ordered Cd$_{0.5}$Zn$_{0.5}$GeO$_{3}$ in R3, with the lattice vectors of CdZnSn$_{2}$O$_{6}$
functional: DFT-PBE
calculated min. direct gap: 1.089 eV

ordered Sc$_{0.75}$Ga$_{0.25}$N in Pm
functional: DFT-HSE06
calculated min. direct gap: 2.389 eV

ordered BaCd$_{0.5}$Hg$_{0.5}$O$_{2}$ in Pmn2$_{1}$
functional: HSE06@PBE
calculated min. direct gap: 1.860 eV

ordered Si$_{0.875}$Ge$_{0.125}$ in P-43m, (001) in-plane biaxial strain of -2.4%
functional: DFT-PBEsol
remark: doubtful: the gap is so narrow that the bands may be crossed or inverted
calculated min. direct gap: 0.078 eV